Calculated properties

GGA-PBEsol predicts that Co4Cu3 [I4/mmm] (ε = -3% along [100], all other strain components zero) has a mean distance to the nearest neighbour of 2.389 Å, a shortest distance from Cu to its first shell of neighbours of 2.428 Å and a longest distance from Cu to its first shell of neighbours of 2.503 Å.
HSE predicts that MnAuCoGe [F-43m] (fixed MnRhCoGe cell) has a density of states within about 0.2 eV of the Fermi level of 0.216 states/eV per atom, a spin polarisation near the Fermi level of -27.61 %, a shear modulus (Hill average) of 50.58 GPa, a Young's modulus (Hill average) of 141.7 GPa, an elastic constant C11 of 257.9 GPa and an elastic constant C12 of 228.8 GPa.
Stillinger-Weber (force field) predicts that Cd3Zn2Se2Te3 [R3m] (+4.5% shear strain between [1-100] and [0001]) has an energy relative to the unstrained cell of 4.085 meV/atom and a shear stress of 0.999 GPa.
HSE03 gives Mn2Ir2Co2GaSi [P-4m2] a density of states within about 0.2 eV of the Fermi level of 0.260 states/eV per atom, a spin polarisation near the Fermi level of 9.12 % and a largest spin moment on one atom of 3.778 μB.
MACE-MPA-0+D3(BJ) (machine-learned potential) gives O1-NiO2 [P-3m1] (+2.25% shear strain between [11-20] and [1-100]) an energy relative to the unstrained cell of 0.995 meV/atom and a shear stress of 1.312 GPa.
HSE06+D3(BJ) predicts that ordered Mo0.25W0.75Te2 [Cm] has a computed band gap of 0.00 eV.
BLYP gives HNiOCl [Cm] (magnetic ordering: 120° spiral) a largest spin moment on one atom of 1.512 μB and an energy relative to the parallel start of -6.324 meV per Ni atom.
HSE12s gives Mo3IrN [Pm-3m] (fixed Cr3IrN cell) a computed band gap of 0.00 eV.
r²SCAN gives Tl3GaAlSb5 [Imm2] (ε_biax = -0.8% in the (010) plane) a volume of 33.5 Å³ per atom.
MACE-MPA-0 (machine-learned potential) gives Au2InO4 [I41/a] a bulk modulus of 119 GPa.
r²SCAN gives Os4Pt5 [I4/mmm] a lattice constant a of 8.293 Å, a lattice constant c of 3.859 Å, a density of 21.73 g/cm³ and a mean distance to the nearest neighbour of 2.631 Å.
LAK predicts that BaRhO6I [P312] has a volume of 15.6 Å³ per atom.